r²SCAN predicts that BaHgSe2 (No. 38) has a longest distance from Se to its first shell of neighbours of 2.653 Å. r²SCAN gives Cu2InGaSe2Te2 (C2) (-1.5% biaxial strain in the (001) plane) a longest distance from Se to its first shell of neighbours of 2.637 Å and a strain normal to the (001) plane of 1.169 %. r²SCAN+D3(BJ) gives InSbSe3 (No. 36) a longest distance from Se to its first shell of neighbours of 3.067 Å. HSE gives Zr2Te3SeCl4 (No. 8) a longest distance from Se to its first shell of neighbours of 3.120 Å. r²SCAN+D3(BJ) predicts that Hf2TiSSe5 (No. 8) (at 1.5 GPa) has a longest distance from Se to its first shell of neighbours of 2.662 Å and a change in volume of -4.122 %. HSE06+D3 predicts that TeSe2 (No. 5) (-1.6% [010] uniaxial strain) has a longest distance from Se to its first shell of neighbours of 2.567 Å. r²SCAN predicts that ordered Mg0.75Zn0.25Se (No. 38) (-1% (010) biaxial strain) has a longest distance from Se to its first shell of neighbours of 2.610 Å and a strain normal to the (010) plane of 1.062 %. r²SCAN+D3(BJ) predicts that InGa5Se5S (Cm) (at 4 GPa) has a longest distance from Se to its first shell of neighbours of 2.601 Å and a change in volume of -9.204 %. HSE06+D3 gives orthorhombic Sb2Se3 (No. 62) a longest distance from Se to its first shell of neighbours of 2.783 Å. r²SCAN+D3(BJ) predicts that Mo2SeTe3 (Pm) (-3% uniaxial strain along [100]) has a longest distance from Se to its first shell of neighbours of 2.517 Å and a mean transverse strain of 1.238 %. r²SCAN predicts that β-Ga2Se3 (No. 9) (+1.5% (010) biaxial strain) has a longest distance from Se to its first shell of neighbours of 2.488 Å and a strain normal to the (010) plane of -0.764 %. HSE gives Cd5Hg2S6Se (No. 44) a longest distance from Se to its first shell of neighbours of 2.652 Å.